Computed values

Within GGA-PBEsol, rhombohedral Ag$_2$Cu$_7$ (R$\bar{3}$, No. 148) is found to have a density of states within about 0.2 eV of the Fermi level of 0.298 states/eV per atom, a shear modulus (Hill average) of 46.66 GPa, a Young's modulus (Hill average) of 127.0 GPa, an elastic constant C11 of 227.1 GPa, an elastic constant C12 of 122.9 GPa and an elastic constant C13 of 105.3 GPa.
A (11$\bar{2}$0)-oriented surface of rhombohedral BaSr$_2$Mg$_2$In$_2$ (R$\bar{3}$m, No. 166) (10.4 Å thick) was studied in AM05, where its work function equals 2.14 eV.